Computed values

[DFT (PBEsol)] (0001)-oriented β-Si3N4 with 6.0 NH2 and 6.0 NH surface species per nm², band of the N-H stretch of hydrogen-bonded NH bonded to two Si (one mode per cell) at the reacting site after the step N-H* + SiMe3(NMe2) → N-SiMe2(NMe2)* + CH4, 1.5 nm² per periodic cell (remark: such values missed their lab check in r2SCAN+rVV10; the product may have lower forms): harmonic wavenumber = 3123 1/cm
[rev-vdW-DF2] H-passivated Si(100)-2×1 surface made up of H–Si–Si–H dimers, band of the bend of SiH bonded to three Si (10 modes per cell) at the reacting site before the step Si-H* + MoCl5 → Si-MoCl4* + HCl, 1.2 nm² per periodic cell: intensity-weighted mean harmonic frequency = 595 1/cm